First-principles data

LAK on r²SCAN geometries predicts that a Zn atom (bonded to 4 O; 3.98 Å from the defect) at interstitial H (charge +1; as a hydroxyl; nearest metals Zn at 2.4 Å, Zn at 2.5 Å, Zn at 2.6 Å, Zn at 3.2 Å and Zn at 3.2 Å) in amorphous gallium zinc oxide with an atomic Ga:Zn ratio of 1:2 (remark: such values missed their lab check; a learned potential made the glass) has a C_Q(⁶⁷Zn) of 18.3 MHz.

r2SCAN predicts that a Zn atom (with a share of the trapped electrons; neighbours O at 1.95, 1.95 and 2.07 Å; nearest metal In at 2.68 Å; 1.95 Å from the defect) at an O vacancy (charge 0; the missing O was bonded to 2 In and 2 Zn; nearest metals In at 1.2 Å, Zn at 2.0 Å, In at 2.5 Å, Zn at 2.7 Å and Zn at 3.6 Å) in amorphous indium zinc oxide with an atomic In:Zn ratio of 1:5 (remark: such values missed their lab check; a learned potential made the glass) has a C_Q(⁶⁷Zn) of 18.9 MHz and a quadrupole asymmetry parameter η of 0.75.